Calculated properties

[PBE] KGaSe2 (I-42d): computed band gap = 1.64 eV
[PET-MAD-S 1.6 (machine-learned potential)] Ta2Nb3CN4 (I4/mmm): formation energy per atom = -1.04 eV/atom
[HSE06@PBE] Ge3Si3P4As2, nanosheet, +1% biaxial strain in its plane (remark: doubtful): CBM depth below vacuum = 3.64 eV
[HSEsol] 2H-SiGe: computed band gap = 0.95 eV; vs measured: Si0.5Ge0.5 (alloy, amorphous): optical gap = 1.43 eV (film, hydrogenated a-Si,Ge:H, about 50 at.% Ge, magnetron sputtered, Tauc plot)
[PBEsol] Fe7Co (Immm), -0.5% biaxial strain in the (001) plane: longest Fe bond length in the first coordination shell = 2.436 Å, relative change in the (001) interplanar spacing = 0.380 %
[PBE] cubic SrSnO3: ρ = 6.091 g/cm³, nearest-neighbor distance averaged over all atoms = 2.224 Å, lattice parameter a = 4.108 Å, ⟨dNN⟩ (Sn site, 6-fold coordination) = 2.054 Å; vs measured: SrSnO3 (orthorhombic, Pnma): density = 6.56 g/cm³ (powder, X-ray density)
[vdW-DF-cx] Cu2Al3 (P-3m1): computed band gap = 0.00 eV
[r2SCAN] TaNbO5 (P2/m): unit cell dimension b = 3.557 Å, ρ = 4.869 g/cm³, nearest-neighbor distance averaged over all atoms = 1.856 Å, angle β between the conventional lattice vectors a and c = 90.05 deg, longest O bond length in the first coordination shell = 1.924 Å
[EAM (force field)] AlCu (R-3m), -3% biaxial strain in the (0001) plane, other dimensions held: E_strained − E_unstrained = 32.03 meV per atom, average in-plane normal stress (+ tensile, − compressive) = -14.30 GPa
[PET-OMat-S (machine-learned potential)] SrPd2As2 (I4/mmm), +3% biaxial strain in the (001) plane: volume = 20.9 Å³/atom
[MACE-MPA-0 (machine-learned potential)] MnCoFe6 (R-3m) (remark: without LO-TO splitting): highest Γ-point phonon frequency = 247 1/cm
[LDA] Ta3NbO10 (Pm), +1.6% biaxial strain in the (001) plane, other dimensions held (remark: doubtful): E_strained − E_unstrained = 9.898 meV per atom
[GFN1-xTB (tight binding)] HfSi5N8 (R-3m): lowest optical-branch frequency at the BZ center (negative for an imaginary mode) = 136.7 1/cm
[r2SCAN+D3(BJ)] InGaSe2 (P-6m2): CBM effective mass = 0.12 m_e
[MACE-MPA-0 (machine-learned potential)] CrWN2 (P4/mmm): formation energy per atom = -0.19 eV/atom
[PBE] HgZnSeTe (R3m) (remark: without LO-TO splitting): highest Γ-point phonon frequency = 193 1/cm
[PBE] Ti3Cr2N5 (C2/m), +1.6% biaxial strain in the (010) plane: DOS near EF (about ±0.2 eV) = 0.378 states/eV per atom, degree of spin polarisation around EF = -9.83 %, maximum atom-resolved spin moment = 2.454 μB
[LAK] NbCo2 (P-3m1), on the lattice of VCo2: electronic density of states at the Fermi level N(EF) = 0.714 states/eV per atom, mean Fermi speed = 4.463 10⁵ m/s, degree of spin polarisation around EF = -39.77 %, maximum atom-resolved spin moment = 1.644 μB
[PBE+D3(BJ)] InGaS2 (R3m), on the lattice of InGaSe2: computed minimum vertical band gap = 0.536 eV
[PBE] MnPdTi2O6 (R3), on the lattice of MnNiTi2O6: net spin moment = 0.47 μB per atom
[PBE] InAl2N3 (Cc): computed minimum vertical band gap = 2.088 eV
[MACE-MPA-0 (machine-learned potential)] TaVN2 (P-6m2): formation energy per atom = -0.95 eV/atom
[MS2] Ru2Co3Ni3 (P-4m2): DOS near EF (about ±0.2 eV) = 0.819 states/eV per atom, degree of spin polarisation around EF = -0.46 %, maximum atom-resolved spin moment = 1.805 μB
[LDA] Bi2S3, nanosheet: ionization potential = 6.08 eV
[PBE] MgCdF4 (Cmmm): computed minimum vertical band gap = 4.338 eV
[PBE] Mg3ZnO4 (R-3m), +1% uniaxial strain along [11-20], other dimensions held: E_strained − E_unstrained = 0.902 meV per atom, uniaxial tensile stress (negative in compression) = 2.917 GPa
[PET-OMat-S (machine-learned potential)] Ga2Al3SbAs4 (I-4m2): volume = 24.9 Å³/atom
[PBE] LiRuP (P-62m): formation energy per atom = -0.63 eV/atom
[rev-vdW-DF2] TiPtS4 (P2/m): formation energy per atom = -0.90 eV/atom
[PBE+D3] P-AuBr: computed minimum vertical band gap = 1.477 eV
[PBE+D3(BJ)] Al3GaAs4 (P-43m), -0.75% biaxial strain in the (111) plane: computed minimum vertical band gap = 1.284 eV; vs measured: unstrained Ga0.25Al0.75As (alloy, F-43m): smallest direct gap = 2.42 eV (300 K, Schottky barrier photoresponse)
[MACE-MPA-0 (machine-learned potential)] Zn3CSe (Pmmm): lowest optical-branch frequency at the BZ center (negative for an imaginary mode) = -49.24 1/cm